Simulation summary

CsCl-type SiRu in Pm-3m, Hf substituting for Si, 1 in 16; PBE (remark: doubtful); substitution energy: -0.1 eV
CoCu in #59, (001) facet, 20.1 Å film; PBEsol; mean distance to the nearest neighbour: 2.422 Å; distance between the film's outermost nuclei: 18.77 Å; shortest distance between two atoms: 2.402 Å
GeSi3 in #156, In-on-Si substitution (site 8 of 12), 1 in 48; PBEsol; substitution energy: 1.2 eV
Sb2NbAsO10 in Amm2; r2SCAN (remark: doubtful: it includes the strain energy of another functional's geometry); formation energy: -1.6 eV per atom